{"compound": "RhPt6Sb", "space_group": "P4/mmm", "method": "r²SCAN", "electrons per atom (filled shells, Rh 4d)": 8.1, "band centre from the Fermi level (filled shells, Rh 4d) [eV]": -2.71, "electrons per atom (filled shells, Pt 5d)": 9.0, "band centre from the Fermi level (filled shells, Pt 5d) [eV]": -3.49, "electrons per atom (filled shells, Sb 5s)": 1.6, "band centre from the Fermi level (filled shells, Sb 5s) [eV]": -10.52}
{"compound": "Y₈Ge₃Te₄S", "space_group": "R-3m", "method": "r2SCAN+rVV10", "electrons per atom (filled shells, Te 5s)": 1.6, "band centre from the Fermi level (filled shells, Te 5s) [eV]": -12.35, "electrons per atom (filled shells, Te 5p)": 4.6, "band centre from the Fermi level (filled shells, Te 5p) [eV]": -3.98, "electrons per atom (filled shells, S 3p)": 4.7, "band centre from the Fermi level (filled shells, S 3p) [eV]": -5.09}